Simulation summary

Task: estimate the DFT (r2SCAN) result for ordered Mg0.5Cd0.5In (C2/m, No. 12).
Answer: V/N 23.3 A^3/atom

Task: estimate the HSEsol result for CsAlTeS (P-1, No. 2).
Answer: formation energy -1.21 eV atom⁻¹

Task: estimate the r2SCAN+U result for Sr4MnO5 (R-3m, No. 166).
Answer: V/N 15.8 A^3/atom

Task: estimate the DFT (r2SCAN) result for LuZr4Tl3 (I4/mcm).
Answer: V/N 23.6 A^3/atom

Task: estimate the DFT (r2SCAN) result for Li4Ni3ScO8 (R-3m, No. 166).
Answer: calculated E_g 0.13 eV

Q: What does a learned potential, which relaxed it where DFT didn't give for NiFeAsO5 (C2/c, No. 15)?
A: The volume V from ML-potential-only geometry optimization is 11.52 A^3/atom, the ML-potential formation energy at its own relaxed geometry is -1.531 eV atom⁻¹ and the E_hull (ML potential only, no DFT relaxation) is 26 meV/atom.

Q: What does r2SCAN+D4 give for TiIF3 (P4/nmm, No. 129)?
A: The crystal density is 4.06 g cm⁻³ and the E_hull (compound itself excluded from the hull) is 33 meV/atom.

Q: What does hybrid DFT (HSE06) give for LaMgBeH7 (P212121)?
A: The calculated E_g is 3.66 eV.

Task: estimate the r2SCAN+U result for NiMn2(BO3)2 (Pnn2).
Answer: crystal density 4.33 g cm⁻³ and E_hull (compound itself excluded from the hull) 32 meV/atom

Task: estimate the PBEsol, harmonic result for lanthanum lutetium oxide (LaLuO3) (R3c, No. 161).
Answer: softest optical mode frequency at q = 0 in GGA-PBEsol (negative if unstable) 113 cm-1, GGA-PBEsol frequency of the top Gamma-point phonon excluding the LO shift 622 cm-1, PBEsol frequency of the softest cell-doubling mode (negative values denote imaginary modes) 61 cm-1, most negative imaginary-mode wavenumber calculated with the PBEsol functional (0 if none) 0 cm-1, ω_max (PBEsol phonons) 622 cm-1 and PBEsol mean phonon frequency ⟨ω⟩ 274 cm-1

Q: What does DFT (r2SCAN) give for Fe2TiO6 (P3, No. 143)?
A: The formation energy is -1.97 eV atom⁻¹.

Task: estimate the DFT (PBE) result for CsBa2Cl5 (I4/mcm).
Answer: formation energy -2.44 eV atom⁻¹

Q: What does spin-polarised G₀W₀@HSE06 (with PBE+U's spin-orbit coupling added) give for CdVF4 (Cmmm) (start: HSE06)?
A: The G0W0(HSE06) quasiparticle gap including SOC is 3.63 eV, the conduction band edge spin splitting (HSE06+G0W0 with SOC) is 0.20 eV and the energy of the lowest unoccupied d state above the CBM (G0W0 on HSE06, with SOC) is 4.00 eV.

Task: estimate the DFT (r2SCAN) result for MnIrZn (I4mm).
Answer: V/N 13.8 A^3/atom

Task: estimate the LAK result for NaZnP (P-62m, No. 189).
Answer: magnetic moment 0.00 μB/atom

Q: What does DFT (r2SCAN) give for Ti4NbAl3 (I4/mmm, No. 139) (spin polarization neglected)?
A: The formation energy is -0.37 eV atom⁻¹.